Computed values

compound & symmetry & system & theory & IP [eV] \\
\hline
(010) InAuZrTe$_{3}$ surface & P2$_{1}$/m, #11 & 8.1 Å thick & TASK & 5.09 \\
(100) ordered CdSe$_{0.5}$Te$_{0.5}$ surface & P4/nmm, #129 & 8.3 Å thick & LDA & 5.02 \\
(100) KLi$_{2}$F$_{3}$ surface & I4/mmm, #139 & 7.5 Å thick & HSE & 8.56 \\
BeZnS$_{2}$ & - & (010) surface slab, parent-cubic {110} orientation, with a thickness of about 7 Å & GGA-PBEsol & 6.30 \\
CdHgZnS3 & P21 & (100) surface, 6.0 Å film & r²SCAN & 6.07 \\
BiSbTe$_{2}$Se & - & two-dimensional crystal & PBE0@PBE & 5.89 \\
SrMgGe & Pnma & (001) surface, 12.7 Å film & HISS & 2.39 \\
(11$\bar{2}$0) CaLaPTe surface & R3m, #160 & 19.5 Å thick & r²SCAN & 4.06 \\